DFT results

When amorphous Te₃₀Ge₂₉As₂₂Sb₁₉ is calculated with r²SCAN+rVV10 (remark: a learned potential made the glass), the harmonic heat capacity (100 K) is 0.189 J/(g K), the harmonic heat capacity (150 K) is 0.219 J/(g K), the harmonic heat capacity (200 K) is 0.232 J/(g K), the harmonic heat capacity (250 K) is 0.239 J/(g K), the harmonic heat capacity (300 K) is 0.243 J/(g K) and the harmonic heat capacity (400 K) is 0.247 J/(g K).
When amorphous ZnO-Ga₂O₃-GeO₂ (molar ratio 72.2:11.1:16.7) is calculated with r²SCAN+rVV10 (remark: a learned potential made the glass), the harmonic heat capacity (500 K) is 0.577 J/(g K) and the harmonic heat capacity (600 K) is 0.595 J/(g K).
When amorphous Si₀.₄₂₁N₀.₅₀₂H₀.₀₇₇ (2.9 g/cc) is calculated with r²SCAN+rVV10 (remark: a learned potential made the glass), the harmonic heat capacity (100 K) is 0.164 J/(g K), the harmonic heat capacity (150 K) is 0.321 J/(g K), the harmonic heat capacity (200 K) is 0.471 J/(g K), the harmonic heat capacity (250 K) is 0.604 J/(g K), the harmonic heat capacity (300 K) is 0.717 J/(g K) and the harmonic heat capacity (400 K) is 0.886 J/(g K).
When amorphous Si₀.₅₄N₀.₂₅H₀.₂₁ (2.555 g/cc) is calculated with r²SCAN+rVV10 (remark: a learned potential made the glass), the harmonic heat capacity (500 K) is 1.01 J/(g K) and the harmonic heat capacity (600 K) is 1.08 J/(g K).